{"compound": "amorphous In-Ga-O with In:Ga = 1:2", "system": "Ga atom (bonded to 5 O; 2.33 Å from the defect) at an O vacancy with one H 4.3 Å away (charge +1; as H on metal; the missing O was bonded to 1 In and 2 Ga; the metals nearest to the vacant site are Ga at 1.9 Å, In at 2.0 Å, Ga at 2.3 Å, In at 2.9 Å and Ga at 3.5 Å)", "method": "DFT (r2SCAN)", "remark": "not checked against measurements; a learned potential made the glass; without the cell's charged background, about 0.2 eV higher per unit of positive charge; with the core hole its sign may differ", "Ga 1s BE shift (initial state only) vs. mean Ga BE of the defect-free film [eV]": -0.01, "Ga 1s binding energy shift without final-state effects, relative to the same atom in the absence of the defect [eV]": -0.12}
{"compound": "amorphous Ga-Zn-O with Ga:Zn = 2:1", "system": "Ga atom (bonded to 5 O; 3.87 Å from the defect) at an O vacancy holding one H (charge -1; as H on metal; the missing O was bonded to 2 Ga and 1 Zn; nearest metals Ga at 1.6 Å, Zn at 1.8 Å, Ga at 3.1 Å, Zn at 3.4 Å and Ga at 3.5 Å)", "method": "DFT (r2SCAN)", "remark": "not checked against measurements; a learned potential made the glass; metals trap two of the electrons; without the cell's charged background, about 0.2 eV higher per unit of positive charge; with the core hole its sign may differ", "Ga 1s BE shift (initial state only) vs. mean Ga BE of the defect-free film [eV]": -0.32, "Ga 1s binding energy shift without final-state effects, relative to the same atom in the absence of the defect [eV]": -0.04}
{"compound": "amorphous In-Ga oxide (In:Ga = 1:5)", "system": "Ga atom (bonded to 4 O; 3.67 Å from the defect) at an O vacancy holding one H (charge +1; as H on metal; the missing O was bonded to 1 In and 2 Ga; nearest metals Ga at 1.6 Å, Ga at 2.0 Å, In at 2.5 Å, Ga at 3.3 Å and Ga at 3.6 Å)", "method": "DFT (r2SCAN)", "remark": "not checked against measurements; a learned potential made the glass; without the cell's charged background, about 0.2 eV higher per unit of positive charge; with the core hole its sign may differ", "Ga 1s BE shift (initial state only) vs. mean Ga BE of the defect-free film [eV]": -0.18, "Ga 1s binding energy shift without final-state effects, relative to the same atom in the absence of the defect [eV]": 0.03}
{"compound": "amorphous Ga-Zn-O with Ga:Zn = 5:1", "system": "Ga atom (bonded to 5 O; 3.20 Å from the defect) at an O vacancy (charge +2; the missing O was bonded to 3 Ga; nearest metals Ga at 1.8 Å, Ga at 2.0 Å, Ga at 2.4 Å, Ga at 3.2 Å and Ga at 3.2 Å)", "method": "DFT (r2SCAN)", "remark": "not checked against measurements; a learned potential made the glass; without the cell's charged background, about 0.2 eV higher per unit of positive charge; with the core hole its sign may differ", "Ga 1s BE shift (initial state only) vs. mean Ga BE of the defect-free film [eV]": 0.25, "Ga 1s binding energy shift without final-state effects, relative to the same atom in the absence of the defect [eV]": -0.12}
{"compound": "amorphous Ga-Zn oxide (Ga:Zn = 1:1)", "system": "Ga atom (bonded to 4 O; 2.99 Å from the defect) at an O vacancy with one H 2.2 Å away (charge -1; as H on metal; the missing O was bonded to 2 Ga and 2 Zn; the metals nearest to the vacant site are Ga at 1.4 Å, Ga at 1.6 Å, Zn at 2.1 Å, Zn at 2.6 Å and Zn at 2.7 Å)", "method": "DFT (r2SCAN)", "remark": "not checked against measurements; a learned potential made the glass; metals trap two of the electrons; without the cell's charged background, about 0.2 eV higher per unit of positive charge; with the core hole its sign may differ", "Ga 1s BE shift (initial state only) vs. mean Ga BE of the defect-free film [eV]": -0.05, "Ga 1s binding energy shift without final-state effects, relative to the same atom in the absence of the defect [eV]": 0.10}
{"compound": "amorphous mixed oxide of indium, gallium and zinc in the atomic proportions 3:2:1", "system": "Ga atom (bonded to 4 O and 1 H; to 4 O without the defect; 1.97 Å from the defect) at interstitial H (charge -1; as H on metal; nearest metals In at 1.8 Å, Ga at 2.0 Å, Zn at 2.0 Å, Ga at 2.8 Å and Ga at 3.1 Å)", "method": "DFT (r2SCAN)", "remark": "not checked against measurements; a learned potential made the glass; usually not the lowest form at this charge; without the cell's charged background, about 0.2 eV higher per unit of positive charge; with the core hole its sign may differ", "Ga 1s BE shift (initial state only) vs. mean Ga BE of the defect-free film [eV]": 0.08, "Ga 1s binding energy shift without final-state effects, relative to the same atom in the absence of the defect [eV]": 0.17}
{"compound": "amorphous Ga-Zn-O with Ga:Zn = 1:2", "system": "Ga atom (bonded to 4 O; 2.67 Å from the defect) at interstitial H (charge -1; as H on metal; nearest metals Zn at 1.6 Å, Zn at 1.7 Å, Ga at 2.7 Å, Zn at 3.0 Å and Ga at 3.5 Å)", "method": "DFT (r2SCAN)", "remark": "not checked against measurements; a learned potential made the glass; usually not the lowest form at this charge; includes a lasting rearrangement of the glass; without the cell's charged background, about 0.2 eV higher per unit of positive charge; with the core hole its sign may differ", "Ga 1s BE shift (initial state only) vs. mean Ga BE of the defect-free film [eV]": 0.04, "Ga 1s binding energy shift without final-state effects, relative to the same atom in the absence of the defect [eV]": -0.47}
{"compound": "a-Ga2O3", "system": "Ga atom (bonded to 4 O; 3.68 Å from the defect) at an O vacancy holding one H (charge +1; as H on metal; the missing O was bonded to 3 Ga; nearest metals Ga at 1.8 Å, Ga at 2.1 Å, Ga at 2.4 Å, Ga at 3.2 Å and Ga at 3.5 Å)", "method": "DFT (r2SCAN)", "remark": "not checked against measurements; a learned potential made the glass; without the cell's charged background, about 0.2 eV higher per unit of positive charge; with the core hole its sign may differ", "Ga 1s BE shift (initial state only) vs. mean Ga BE of the defect-free film [eV]": -0.15, "Ga 1s binding energy shift without final-state effects, relative to the same atom in the absence of the defect [eV]": 0.09}
{"compound": "amorphous In-Ga-Zn oxide (In:Ga:Zn = 1:3:2)", "system": "Ga atom (bonded to 4 O; 3.69 Å from the defect) at interstitial H (charge -1; as H on metal; nearest metals Zn at 1.8 Å, In at 2.0 Å, Zn at 2.0 Å, Ga at 3.1 Å and Zn at 3.6 Å)", "method": "DFT (r2SCAN)", "remark": "not checked against measurements; a learned potential made the glass; usually not the lowest form at this charge; includes a lasting rearrangement of the glass; without the cell's charged background, about 0.2 eV higher per unit of positive charge; with the core hole its sign may differ", "Ga 1s BE shift (initial state only) vs. mean Ga BE of the defect-free film [eV]": 0.09, "Ga 1s binding energy shift without final-state effects, relative to the same atom in the absence of the defect [eV]": 0.19}
{"compound": "amorphous In-Ga-O with In:Ga = 1:1", "system": "Ga atom (bonded to 4 O; 3.92 Å from the defect) at interstitial H (charge -1; as H on metal; nearest metals Ga at 1.5 Å, In at 2.0 Å, In at 2.8 Å, Ga at 3.1 Å and In at 3.5 Å)", "method": "DFT (r2SCAN)", "remark": "not checked against measurements; a learned potential made the glass; usually not the lowest form at this charge; without the cell's charged background, about 0.2 eV higher per unit of positive charge; with the core hole its sign may differ", "Ga 1s BE shift (initial state only) vs. mean Ga BE of the defect-free film [eV]": 0.33, "Ga 1s binding energy shift without final-state effects, relative to the same atom in the absence of the defect [eV]": -0.03}
{"compound": "amorphous mixed oxide of indium, gallium and zinc in the atomic proportions 2:3:1", "system": "Ga atom (neighbours O at 1.87, 1.92, 2.02 and 2.12 Å; H at 1.63 Å; nearest metal In at 3.02 Å; 1.63 Å from the defect) at an O vacancy holding one H (charge +1; as H on metal; the missing O was bonded to 1 In and 2 Ga; nearest metals Ga at 1.6 Å, In at 2.5 Å, Ga at 2.8 Å, Ga at 2.8 Å and In at 3.2 Å)", "method": "DFT (r2SCAN)", "remark": "not checked against measurements; a learned potential made the glass; includes a lasting rearrangement of the glass; without the cell's charged background, about 0.2 eV higher per unit of positive charge; with the core hole its sign may differ", "Ga 1s BE shift (initial state only) vs. mean Ga BE of the defect-free film [eV]": 0.30, "Ga 1s binding energy shift without final-state effects, relative to the same atom in the absence of the defect [eV]": 0.31}
{"compound": "amorphous mixed oxide of indium, gallium and zinc in the atomic proportions 1:4:1", "system": "Ga atom (neighbours O at 1.80, 1.83, 1.89 and 1.91 Å; nearest metal Ga at 3.01 Å), defect-free, melt-quenched sample 6", "method": "DFT (r2SCAN)", "remark": "not checked against measurements; a learned potential made the glass", "Ga 1s BE shift (initial state only) vs. mean Ga BE of the defect-free film [eV]": 0.18}
{"compound": "a-InGaZnO4 (low density, 5.24 g/cc)", "system": "Ga atom (bonded to 5 O; to 4 O without the defect; 2.45 Å from the defect) at interstitial H (charge +1; as a hydroxyl; nearest metals Ga at 2.4 Å, Ga at 2.6 Å, In at 2.8 Å, In at 3.1 Å and Zn at 3.3 Å)", "method": "DFT (r2SCAN)", "remark": "not checked against measurements; a learned potential made the glass; includes a lasting rearrangement of the glass; without the cell's charged background, about 0.2 eV higher per unit of positive charge; with the core hole its sign may differ", "Ga 1s BE shift (initial state only) vs. mean Ga BE of the defect-free film [eV]": 0.13, "Ga 1s binding energy shift without final-state effects, relative to the same atom in the absence of the defect [eV]": 0.27}